RuKO3(10-11) surface (R-3m), 8.9 Å film / AM05 / calculated band gap: 0.00 eV
Cs2CdF4 (I4/mmm) / PBE0 / calculated band gap: 6.82 eV
Mo8Nb2Hf(1 1 0) surface (C2/m), 9.3 Å film / GGA-PBEsol / calculated band gap: 0.00 eV
RhLaAsF (P4/nmm) / OFR2 / calculated band gap: 0.00 eV
CuZr8(1 0 0) surface (I4/mmm), 14.2 Å film / HSE06 / calculated band gap: 0.00 eV
LaYPdCu (F-43m), (110) surface, 5.0 Å film / HSEsol+SOC / calculated band gap: 0.00 eV
Mn2CrSi (Fm-3m) / HSE06 / calculated band gap: 0.00 eV
Co2AlSi (Fm-3m), (110) surface, 3.9 Å film / HSE06 / calculated band gap: 0.00 eV
In3Te2, (11-20) film, about 9 Å thick, with Sc for the outermost In / GGA-PBEsol / calculated band gap: 0.43 eV
Ga4NPAs2 (I-42m) / r2SCAN0 / calculated band gap: 1.91 eV
NiY2Ge6 (Amm2) / HSE06 / calculated band gap: 0.00 eV
CaYPTe (R3m) / HSE06 / calculated band gap: 1.03 eV